Crystal, Case, Method, Remark, Result
a Ga vacancy near the interface of pseudomorphic Al0.25Ga0.75N on GaN(0001), "3.5 Å into the Al0.25Ga0.75N from interface 2, the N face, (000-1), of GaN against Al0.25Ga0.75N, at a site bonded to 4 N", DFT-HSE06, one site in one model; a broken-symmetry spin state; this method missed its lab check, effective U for charge state 0 0.72 eV
Al replacing Si near the interface of Si3N4 on the polar Al0.25Ga0.75N surfaces, "2.6 Å into amorphous Si3N4 from interface 1 (metal-polar Al0.25Ga0.75N(0001)/Si3N4), site bonded to 4 N", DFT-HSE06, one site in one model; involves a charge at which the stack's own anions bond to each other; the defect moves or rebonds away from this site; not converged with the cell's size; this method missed its lab check, effective U for charge state +1 0.28 eV; effective U for charge state 0 -0.40 eV
nitrogen substituting for oxygen in amorphous indium zinc oxide with In:Zn = 1:2, "O site, defect-free cell: d(O–Zn) = 2.00, 2.09 Å, d(O–In) = 2.08, 2.09 Å", DD-PBE0, "a learned potential made the glass; not checked against measurements, and a related check on crystals missed; a single hole may be bound too weakly; one site in one model; may include the glass's own relaxation; includes a lasting rearrangement of the glass; a lower form of another sort isn't counted", effective U of the defect -0.92 eV
"substitutional C on the Si site near the interface of SiO2 on the polar faces of 4H-SiC, model 3", "5.1 Å into amorphous SiO2 from interface 1 (Si face, (0001), of 4H-SiC), site bonded to 4 O", HISS, one site in one model; includes a wider rearrangement of the stack; its depth differs with its charge; the same calculation in HSE06 missed its lab check, effective U for charge state -1 0.90 eV
N on O's site near the interface of amorphous SiO2 on amorphous InGaZnO4, "2.5 Å into the amorphous InGaZnO4 from interface 1, at a site bonded to 1 Ga + 1 In + 1 Zn", DFT-HSE06, one site in one model; a nearby site is lower; a lower state of another sort isn't counted; includes a wider rearrangement of the stack; not converged with the cell's size; this method missed its lab check, effective U for charge state +2 1.13 eV
interstitial O near the interface of amorphous Al2O3 on monolayer MoS2, "5.5 Å into the amorphous Al2O3 from interface 1, bonded to 2 Al + 1 O at charge +1, bonded to 3 Al at charge -2", HISS, one site in one model; not converged with the cell's size; its depth differs with its charge; the same calculation in HSE06 missed its lab check, effective U for charge state -1 -0.32 eV
silicon vacancy (V_Si) in the vicinity of the Si(111)-SiO2 interface, "d = 4.0 Å into Si from interface 1, 4 bonded Si neighbours", TASK, one site in one model; a nearby site is lower; a lower state of another sort isn't counted; the same calculation in HSE06 missed its lab check, effective U for charge state +1 0.17 eV; effective U for charge state 0 1.02 eV; effective U for charge state -1 0.24 eV
interstitial H near the interface of SiO2 with Al0.25Ga0.75N of either polarity, "3.4 Å into the Al0.25Ga0.75N from interface 1, the metal face, (0001), of Al0.25Ga0.75N against SiO2, bonded to 1 N at charge +1, bonded to 2 Al + 1 Ga at charge -1", HISS, "one site in one model; the H stays a proton, with its electrons on the stack's own atoms; its depth differs with its charge; the same calculation in HSE06 missed its lab check", effective U for charge state 0 -1.22 eV
interstitial H near the Al2O3–InP(001) interface (In-terminated InP), "9.1 Å into the InP from interface 1, the upper cation-terminated (001) face of InP against Al2O3, bonded to 1 P at charge +1, bonded to 1 In at charge -1", DFT-HSE06, one site in one model; its depth differs with its charge; this method missed its lab check, effective U for charge state 0 -0.57 eV
interstitial H near the interface of HfO2/SiO2 on Si(110), "0.1 Å into the Si from interface 1, the upper (110) face of Si against SiO2, bonded to 1 O at charge +1, bonded to 1 Si at charge -1", HISS, one site in one model; its rebonding leaves an atom further out short of a bond; its depth differs with its charge; the same calculation in HSE06 missed its lab check, effective U for charge state 0 -0.10 eV
Mg on Hf's site near the interface of monoclinic HfO2(001) on amorphous SiO2, "interface 2 + 1.2 Å into m-HfO2, 7 oxygen neighbours", HISS, one site in one model; involves a charge at which the stack's own anions bond to each other; the same calculation in HSE06 missed its lab check, effective U for charge state +1 -0.28 eV; effective U for charge state 0 0.48 eV; effective U for charge state -1 0.08 eV
vacant O site near the interface of orthorhombic-phase Hf0.5Zr0.5O2(100) on amorphous Al2O3, "a-Al2O3 side, 4.2 Å from interface 1, site with 3 Al nearest neighbors", TASK, one site in one model; not converged with the cell's size; a lower structure may be missing; the same calculation in HSE06 missed its lab check, effective U for charge state +1 -0.40 eV